Simulation summary

[PBEsol] Fe2Co in Fmmm, (100) surface, 4.2 Å film: density of states within about 0.2 eV of the Fermi level = 1.431 states/eV per atom, spin polarisation near the Fermi level = -70.97 %, largest spin moment on one atom = 2.921 μB